We ran HSE06 on HfAuMn [I4mm] (remark: not the ground state) and found that its electronic density of states near the Fermi level (within about 0.4 eV) is 0.373 states/eV per atom and its largest atomic spin magnetic moment is 4.186 μB.
We ran HSE06 on ordered In4BiAs0.5P1.5 [#6] and found that its electronic density of states near the Fermi level (within about 0.4 eV) is 0.309 states/eV per atom.
We ran PBEsol on the magnesium nickel telluride MgNi2Te3 [#182] (+1.6% biaxial strain parallel to (0001), zero out-of-plane strain) and found that its electronic density of states near the Fermi level (within about 0.4 eV) is 0.618 states/eV per atom, its strain energy is 5.844 meV atom⁻¹ and its mean in-plane normal stress in the tension-positive convention is 2.836 GPa.
We ran LDA on the Nb-Mo-Al compound Nb2MoAl12 [#8] (uniaxial strain ∥ [010]: +1%) and found that its electronic density of states near the Fermi level (within about 0.4 eV) is 0.458 states/eV per atom.
We ran optB88-vdW on the palladium platinum nickel silicide PdPtNi2Si4 [#1] and found that its electronic density of states near the Fermi level (within about 0.4 eV) is 0.311 states/eV per atom.
We ran r2SCAN on Ru3Al2Co7 [P3m1] and found that its electronic density of states near the Fermi level (within about 0.4 eV) is 0.903 states/eV per atom, its spin polarization near the Fermi level is -30.96 % and its largest atomic spin magnetic moment is 1.913 μB.
We ran LDA on ZrAgSb [Pnma] and found that its electronic density of states near the Fermi level (within about 0.4 eV) is 0.456 states/eV per atom.
When Hf2Te [C2/m] is calculated with PBEsol, the electronic density of states near the Fermi level (within about 0.4 eV) is 0.741 states/eV per atom.